DFT results

According to HSEsol, CrB-type TaB (remark: without LO-TO splitting) has a highest phonon wavenumber at q = 0 (without LO–TO splitting) of 619 cm-1.
According to MACE-MPA-0 (machine-learned potential), Ni2CoY3 (P4/mmm, tetragonal) (remark: without LO-TO splitting) has a highest phonon wavenumber at q = 0 (without LO–TO splitting) of 163 cm-1.